First-principles data

| crystal | system | theory | Ti–O(carboxyl) distance [Å] | shortest Ti–N bond length to the ligand's amine N donors [Å] | d_max(Ti–N_amine) [Å] | r(Ti-oxo) [Å] | minimum Ti–OH bond distance [Å] | Ti–OH bond length (max) [Å] |
|---|---|---|---|---|---|---|---|---|
| [TiO(C2H4NO2)2(OH)2]²⁻ dissolved in water | distorted octahedral, singlet, ligand bound by 2 amine N and 1 carboxyl O; ligand, in any protonation state: glycinate | B3LYP-D4/C-PCM with no outer waters | 2.152 | 2.285 | 2.659 | 1.675 | 1.923 | 1.928 |